We ran ωB97X-D3(BJ) on gaseous Hf(vinyl)(NMe2)3⁻ (doublet, anion of: tris(dimethylamido)(vinyl)hafnium) (remark: the ion is at best metastable) and found that its largest nitrogen–hafnium–nitrogen bond angle is 111 degrees.